Calculated properties

| Formula | Space group | Theory | Debye temperature (elastic) [K] |
|---|---|---|---|
| ordered Cd₀.₅Hg₀.₅CaS₂ | P3m1, No. 156 | PBE | 170.1 |
| ordered GaP₀.₅As₀.₅ | P-4m2, No. 115 | PBE+D4 | 377.0 |